Computed values

At the optB88-vdW//rev-vdW-DF2 level, the reaction Ru(cymene)(tmm)* → Ru(CH2C(CH)CH2)(cymene)* + H* on Ru(0001) (cymene: p-cymene, tmm: trimethylenemethane) (remark: this method puts whole depositions too far uphill) shows a ΔrE for separately adsorbed species of -2.87 eV.